| Formula | Space group | Method | Result |
|---|---|---|---|
| tetragonal U2Mn3Si5 | P4/mnc, No. 128 | r²SCAN | average volume of uranium atoms by Bader partitioning 19.9 Å^3; average volume of manganese atoms by Bader partitioning 11.9 Å^3; average volume of silicon atoms by Bader partitioning 15.8 Å^3 |
| cotunnite-type ThO2 | - | r²SCAN | average volume of thorium atoms by Bader partitioning 16.8 Å^3; average volume of oxygen atoms by Bader partitioning 12.2 Å^3 |
| La4As2PS | P2/m | r2SCAN+rVV10 | average volume of lanthanum atoms by Bader partitioning 22.7 Å^3; average volume of arsenic atoms by Bader partitioning 34.6 Å^3; average volume of phosphorus atoms by Bader partitioning 33.0 Å^3; average volume of sulfur atoms by Bader partitioning 30.2 Å^3 |
| monoclinic NpPS | Cm, No. 8 | r²SCAN | average volume of neptunium atoms by Bader partitioning 19.2 Å^3; average volume of phosphorus atoms by Bader partitioning 19.9 Å^3; average volume of sulfur atoms by Bader partitioning 22.7 Å^3 |
| monoclinic Ba3Y2Cu2PtO10 | C2/m, No. 12 | r²SCAN | average volume of barium atoms by Bader partitioning 22.7 Å^3; average volume of yttrium atoms by Bader partitioning 12.4 Å^3; average volume of copper atoms by Bader partitioning 10.5 Å^3; average volume of platinum atoms by Bader partitioning 11.9 Å^3; average volume of oxygen atoms by Bader partitioning 13.3 Å^3 |
| tetragonal Sr3FeRhO7 | I4mm, No. 107 | r2SCAN+U | average volume of strontium atoms by Bader partitioning 16.0 Å^3; average volume of iron atoms by Bader partitioning 6.9 Å^3; average volume of rhodium atoms by Bader partitioning 10.0 Å^3; average volume of oxygen atoms by Bader partitioning 12.7 Å^3 |
| tetragonal Rh3As2 | P-4m2, No. 115 | r²SCAN | average volume of rhodium atoms by Bader partitioning 15.9 Å^3; average volume of arsenic atoms by Bader partitioning 14.8 Å^3 |
| orthorhombic ScZrNiCu | Amm2, No. 38 | r²SCAN | average volume of scandium atoms by Bader partitioning 11.4 Å^3; average volume of zirconium atoms by Bader partitioning 15.8 Å^3; average volume of nickel atoms by Bader partitioning 20.3 Å^3; average volume of copper atoms by Bader partitioning 20.2 Å^3 |
| tetragonal Pt2AuIn | I4/mmm, No. 139 | r²SCAN | average volume of platinum atoms by Bader partitioning 18.2 Å^3; average volume of gold atoms by Bader partitioning 17.3 Å^3; average volume of indium atoms by Bader partitioning 13.5 Å^3 |
| Rb3PrNd2S6 | C2/m | r2SCAN+rVV10 | average volume of rubidium atoms by Bader partitioning 27.9 Å^3; average volume of praseodymium atoms by Bader partitioning 20.1 Å^3; average volume of neodymium atoms by Bader partitioning 19.4 Å^3; average volume of sulfur atoms by Bader partitioning 34.7 Å^3 |
| tetragonal CaMnAgP | P4/nmm, No. 129 | r²SCAN | average volume of calcium atoms by Bader partitioning 14.4 Å^3; average volume of manganese atoms by Bader partitioning 12.3 Å^3; average volume of silver atoms by Bader partitioning 26.2 Å^3; average volume of phosphorus atoms by Bader partitioning 27.1 Å^3 |
| cubic RbK2RhH6 | Fm-3m, No. 225 | r²SCAN | average volume of rubidium atoms by Bader partitioning 26.4 Å^3; average volume of potassium atoms by Bader partitioning 22.1 Å^3; average volume of rhodium atoms by Bader partitioning 19.4 Å^3; average volume of hydrogen atoms by Bader partitioning 10.7 Å^3 |
| trigonal BiInIrO6 | P-31c, No. 163 | r²SCAN | average volume of bismuth atoms by Bader partitioning 17.8 Å^3; average volume of indium atoms by Bader partitioning 11.8 Å^3; average volume of iridium atoms by Bader partitioning 10.7 Å^3; average volume of oxygen atoms by Bader partitioning 13.4 Å^3 |
| trigonal SrCoAsO6 | P312, No. 149 | r2SCAN+U | average volume of strontium atoms by Bader partitioning 17.4 Å^3; average volume of cobalt atoms by Bader partitioning 6.4 Å^3; average volume of arsenic atoms by Bader partitioning 5.8 Å^3; average volume of oxygen atoms by Bader partitioning 13.6 Å^3 |
| NiSbO(PO4)2 | Pnma | r2SCAN+U | average volume of nickel atoms by Bader partitioning 7.8 Å^3; average volume of antimony atoms by Bader partitioning 8.8 Å^3; average volume of phosphorus atoms by Bader partitioning 2.8 Å^3; average volume of oxygen atoms by Bader partitioning 15.6 Å^3 |
| orthorhombic HfTi5Rh6 | Immm, No. 71 | r²SCAN | average volume of hafnium atoms by Bader partitioning 13.6 Å^3; average volume of titanium atoms by Bader partitioning 9.7 Å^3; average volume of rhodium atoms by Bader partitioning 19.9 Å^3 |
| monoclinic NbVCo2Sn2 | Pm, No. 6 | r²SCAN | average volume of niobium atoms by Bader partitioning 15.3 Å^3; average volume of vanadium atoms by Bader partitioning 11.8 Å^3; average volume of cobalt atoms by Bader partitioning 15.6 Å^3; average volume of tin atoms by Bader partitioning 20.9 Å^3 |
| C17H15NO | P-1 | r2SCAN+rVV10 | average volume of carbon atoms by Bader partitioning 10.3 Å^3; average volume of hydrogen atoms by Bader partitioning 6.2 Å^3; average volume of oxygen atoms by Bader partitioning 17.9 Å^3; average volume of nitrogen atoms by Bader partitioning 13.2 Å^3 |
| CaZnMn3Si5O15 | P-1 | r2SCAN+U | average volume of calcium atoms by Bader partitioning 11.7 Å^3; average volume of zinc atoms by Bader partitioning 9.9 Å^3; average volume of manganese atoms by Bader partitioning 10.3 Å^3; average volume of silicon atoms by Bader partitioning 2.8 Å^3; average volume of oxygen atoms by Bader partitioning 15.0 Å^3 |
| FeCo2Pt9 | P4/mmm | r²SCAN | average volume of iron atoms by Bader partitioning 9.4 Å^3; average volume of cobalt atoms by Bader partitioning 9.8 Å^3; average volume of platinum atoms by Bader partitioning 16.2 Å^3 |
| BeIn2S4 | I-42m | r²SCAN | average volume of beryllium atoms by Bader partitioning 2.0 Å^3; average volume of indium atoms by Bader partitioning 18.6 Å^3; average volume of sulfur atoms by Bader partitioning 30.1 Å^3 |
| vacancy-ordered double perovskite Cs2TcCl6 | Fm-3m, No. 225 | r2SCAN+rVV10 | average volume of cesium atoms by Bader partitioning 34.9 Å^3; average volume of technetium atoms by Bader partitioning 12.3 Å^3; average volume of chlorine atoms by Bader partitioning 29.8 Å^3 |
| monoclinic Ba2YbAmO6 | C2/m, No. 12 | r²SCAN | average volume of barium atoms by Bader partitioning 23.4 Å^3; average volume of ytterbium atoms by Bader partitioning 11.9 Å^3; average volume of americium atoms by Bader partitioning 14.1 Å^3; average volume of oxygen atoms by Bader partitioning 14.3 Å^3 |
| Co24Pt5 | I-43m | r²SCAN | average volume of cobalt atoms by Bader partitioning 10.5 Å^3; average volume of platinum atoms by Bader partitioning 17.0 Å^3 |
| orthorhombic Nb3Mo2Ir | Cmmm, No. 65 | r²SCAN | average volume of niobium atoms by Bader partitioning 14.0 Å^3; average volume of molybdenum atoms by Bader partitioning 17.6 Å^3; average volume of iridium atoms by Bader partitioning 21.5 Å^3 |
| C10H18CdO9 | C2/c | r2SCAN+rVV10 | average volume of cadmium atoms by Bader partitioning 14.6 Å^3; average volume of hydrogen atoms by Bader partitioning 3.8 Å^3; average volume of carbon atoms by Bader partitioning 9.1 Å^3; average volume of oxygen atoms by Bader partitioning 17.3 Å^3 |
| orthorhombic CaMg14MnO16 | Pmmm, No. 47 | r2SCAN+U | average volume of calcium atoms by Bader partitioning 9.6 Å^3; average volume of magnesium atoms by Bader partitioning 4.6 Å^3; average volume of manganese atoms by Bader partitioning 8.9 Å^3; average volume of oxygen atoms by Bader partitioning 14.3 Å^3 |
| monoclinic BiGaTe | Pm, No. 6 | r2SCAN+rVV10 | average volume of bismuth atoms by Bader partitioning 42.9 Å^3; average volume of gallium atoms by Bader partitioning 20.2 Å^3; average volume of tellurium atoms by Bader partitioning 41.1 Å^3 |
| LaRh2P2 | P4/nmm | r²SCAN | average volume of lanthanum atoms by Bader partitioning 19.5 Å^3; average volume of rhodium atoms by Bader partitioning 16.8 Å^3; average volume of phosphorus atoms by Bader partitioning 15.8 Å^3 |
| triclinic Ti2Nb3Pd | P-1, No. 2 | r²SCAN | average volume of titanium atoms by Bader partitioning 12.6 Å^3; average volume of niobium atoms by Bader partitioning 18.1 Å^3; average volume of palladium atoms by Bader partitioning 22.1 Å^3 |
| orthorhombic Cu2Sc2O5 | Pna2_1, No. 33 | r²SCAN | average volume of copper atoms by Bader partitioning 10.3 Å^3; average volume of scandium atoms by Bader partitioning 8.5 Å^3; average volume of oxygen atoms by Bader partitioning 12.7 Å^3 |
| Li7Ba2CuN4 | Imm2 | r²SCAN | average volume of lithium atoms by Bader partitioning 3.6 Å^3; average volume of barium atoms by Bader partitioning 28.0 Å^3; average volume of copper atoms by Bader partitioning 21.5 Å^3; average volume of nitrogen atoms by Bader partitioning 25.5 Å^3 |